Calculated properties

Zr2CAs (space group P63/mmc) by DFT-r2SCAN => G 107 GPa, Young modulus 266 GPa, Poisson's ratio ν 0.24, density ρ 6.78 g/cm³, modulus of hydrostatic compression 169 GPa, A_U 0.27